1. TaMo4 in I4/m, under biaxial strain of +2.4% in the (001) plane: EAM (force field) lowest Γ-point phonon frequency excluding acoustic modes (imaginary reported as negative) 131.1 cm^-1